r²SCAN+rVV10 predicts that Cu2FPSe4 (Fmm2) has a volume of 21.4 Å³/atom.

r²SCAN predicts that GeLuMo (Pnma) has a volume of 18.6 Å³/atom.